Simulation summary

Ga₄Rh [P4̄2₁c]
functional: PET-OMat-S (machine-learned potential)
remark: without LO-TO splitting
highest zone-center phonon: 234 cm⁻¹

W₅MoTa₁₂ [Cm], middle pair
functional: r2SCAN+SOC
remark: doubtful: it includes the strain energy of another functional's geometry
interaction energy of the pair (negative for attraction): -0.004 eV

CaHf3Pd12 [P4/mmm], Zr substituting for Hf (site 1 of 2), 1 in 6
functional: GGA-PBEsol
substitution energy: 0.16 eV

Zn₄PdPt [C2/m], (100)-oriented surface, d_slab = 4.1 Å
functional: r²SCAN
surface energy: 1.11 J/m²

In5P2As3 [C2], N substituting for P, 1 in 6
functional: GGA-PBEsol
substitution energy: 1.11 eV

GaInB₂As₄ [P1], (010)-oriented surface, d_slab = 7.4 Å
functional: BEEF-vdW
ionization energy: 5.23 eV

Hf2PtS2Te4 [Cm]
functional: r2SCAN+D3(BJ)
formation energy: -0.94 eV per atom

Al₃Ag₅ [I4mm], Li incorporated on the Ag sublattice (site 2 of 4), Li doping level: 20%
functional: HSE06
density of states within about 0.4 eV of the Fermi level: 0.207 states/eV per atom

Au8Zn2Sn [C2/m], (100) surface, 7.1 Å film
functional: vdW-DF-cx
density of states within about 0.2 eV of the Fermi level: 0.267 states/eV per atom

CoNiAuCuN [Pmmm]
functional: LDA
density of states within about 0.4 eV of the Fermi level: 0.830 states/eV per atom
spin polarisation near the Fermi level: -37.09 %
largest spin moment on one atom: 1.019 μB

Ru₄TiGe₃ [I4/mmm], (100)-oriented surface, d_slab = 8.5 Å
functional: MACE-MPA-0 (machine-learned potential)
surface energy: 1.57 J/m²

ZnNi₂Sc₂, slab cut parallel to the (010) plane, ~8 Å thick, indexed on the ordered crystal's axes, outermost Ni replaced by Pt
functional: HSE06
remark: doubtful
work function: 4.08 eV